Calculated properties

With transition-state theory on r2SCAN-D4//PBE0-D3(BJ), we obtain for the gas-phase reaction BiH2(NMe2) → BiH + HNMe2 (remark: not checked against measurements; the products need a change of spin) a log10 of the HPL rate constant k∞ in s⁻¹ at 200 °C of -0.8, a log10 of the HPL rate constant k∞ in s⁻¹ at 300 °C of 1.6 and a log10 of the HPL rate constant k∞ in s⁻¹ at 400 °C of 3.3.